| crystal | symmetry | theory | E_coh (DMC) [eV per atom] | measured |
|---|---|---|---|---|
| ordered AlSb0.5P0.5 | P-4m2 | diffusion Monte Carlo on cohesion (with LDA's fixed nodes) | 3.67 | - |
| B2 SrO | - | diffusion Monte Carlo on cohesion (with LDA's fixed nodes) | 4.79 | SrO (Fm-3m): cohesive energy = 5.2 eV per atom (atomization enthalpy at 298 K, from measured heats, thermochemical cycle) |
| paraelectric SbSI | - | diffusion Monte Carlo on cohesion (with LDA's fixed nodes) | 2.631 | - |
| augelite Al2(PO4)(OH)3 | - | diffusion Monte Carlo on cohesion (with LDA's fixed nodes) | 5.25 | - |
| calcium ferrite-type CaAl2O4 | - | diffusion Monte Carlo on cohesion (with LDA's fixed nodes) | 6.244 | - |
| NaBO2 | R-3c | diffusion Monte Carlo on cohesion (with LDA's fixed nodes) | 5.65 | - |
| MgBe2Te3 | Cc | diffusion Monte Carlo on cohesion (with LDA's fixed nodes) | 3.26 | - |
| Mg2AsN3 | Cmc21 | diffusion Monte Carlo on cohesion (with LDA's fixed nodes) | 4.12 | - |
| SrYScTe4 | P2/m | diffusion Monte Carlo on cohesion (with LDA's fixed nodes) | 4.53 | - |
| Sb2O3 | Pccn | diffusion Monte Carlo on cohesion (with LDA's fixed nodes) | 4.15 | Sb2O3 (phase not stated): cohesive energy = 4.14 eV per atom (heats of formation) |
| SrCaB5O9Cl·H2O | P1 | diffusion Monte Carlo on cohesion (with LDA's fixed nodes) | 6.02 | - |
| TeSeO4 | Ima2 | diffusion Monte Carlo on cohesion (with LDA's fixed nodes) | 3.43 | - |
| MgO | Fm-3m | diffusion Monte Carlo on cohesion (with LDA's fixed nodes) | 5.14 | cohesive energy = 1000 kJ/mol, or 5.182 eV per atom |
| calcite-type SrCO3 | R-3c | diffusion Monte Carlo on cohesion (with LDA's fixed nodes) | 5.95 | - |
| KSCN | Pbcm | diffusion Monte Carlo on cohesion (with LDA's fixed nodes) | 4.55 | - |
| Ca4N2BrF | Pm | diffusion Monte Carlo on cohesion (with LDA's fixed nodes) | 4.23 | - |
| SeS7 | P1 | diffusion Monte Carlo on cohesion (with LDA's fixed nodes) | 2.81 | - |
| NH3 | P213 | diffusion Monte Carlo on cohesion (with LDA's fixed nodes) | 3.34 | - |
| hexagonal perovskite Ba3MgSb2O9 | - | diffusion Monte Carlo on cohesion (with LDA's fixed nodes) | 5.09 | - |
| anti-bixbyite Mg3N2 | - | diffusion Monte Carlo on cohesion (with LDA's fixed nodes) | 3.761 | cohesive energy = 442.96 kcal/mol, or 3.8417 eV per atom (enthalpy of atomisation at 298.15 K) |
| alpha-TeO2 | - | diffusion Monte Carlo on cohesion (with LDA's fixed nodes) | 3.52 | cohesive energy = 241.8 kcal/mol |
| LiC3O3N3H3Cl | R3m | diffusion Monte Carlo on cohesion (with LDA's fixed nodes) | 4.85 | - |
| BaSe2S | P-421m | diffusion Monte Carlo on cohesion (with LDA's fixed nodes) | 3.72 | - |
| Sr2Mg2P3 | C2/m | diffusion Monte Carlo on cohesion (with LDA's fixed nodes) | 3.53 | - |
| ordered K0.25Na0.75MgF3 | Pm | diffusion Monte Carlo on cohesion (with LDA's fixed nodes) | 4.586 | - |
| Na2ZrBr6 | R-3 | diffusion Monte Carlo on cohesion (with LDA's fixed nodes) | 3.587 | - |
| AlSb | F-43m | diffusion Monte Carlo on cohesion (with LDA's fixed nodes) | 3.36 | cohesive energy = 3.6 eV per atom |
| AlSiCN | Pmn2_1 | diffusion Monte Carlo on cohesion (with LDA's fixed nodes) | 6.12 | - |
| zincblende AlAs | - | diffusion Monte Carlo on cohesion (with LDA's fixed nodes) | 3.85 | cohesive energy = 3.78 eV per atom |
| RbCO2F | P2_1/m | diffusion Monte Carlo on cohesion (with LDA's fixed nodes) | 4.91 | - |
| Sb2OSe2 | C2/m | diffusion Monte Carlo on cohesion (with LDA's fixed nodes) | 3.25 | - |
| Mg3Se2S | Cc | diffusion Monte Carlo on cohesion (with LDA's fixed nodes) | 3.70 | - |